Task: estimate the r2SCAN with semicore states result for a Ga atom (bonded to 4 O at 1.82 to 1.91 Å) in amorphous InGaZnO4 (defect-free, quenched sample 2) (remark: such values missed their lab check; a learned potential made the glass; the sign means little, as η is near 1).
Answer: quadrupole coupling C_Q of ⁷¹Ga 9.9 MHz

Task: estimate the transition-state theory on ωB97M-V//r2SCAN+rVV10 result for the reaction O-H* + Ru(tmm)(CO)3 → O-Ru(CO)3(tmm·H)* (Ru(tmm)(CO)3 = tricarbonyl(trimethylenemethane)ruthenium) at a full inhibitor layer of aniline (bound by aniline → C6H6N* + H*; 1.4 per nm²) on dried a-SiO$_2$ substrate with strained Si exposed at the surface and free OH at 1.4 groups/nm² (1.45 nm² cell, gas at 10 Pa) (remark: not checked against measurements; a higher saddle may lie on the way; an unconfirmed saddle; one patch of a glass that a learned potential made; the slab has a lower form; with estimated vibrations).
Answer: Arrhenius activation energy of the reaction from the adsorbed state (250 °C) 1.33 eV, log10 of the rate constant of the reaction from the adsorbed state in s⁻¹ (250 °C) -0.4, log10 of the reverse rate constant in s⁻¹ (250 °C) -0.5 and log10 of the forward rate per site in s⁻¹, ignoring the reverse reaction (250 °C) -8.0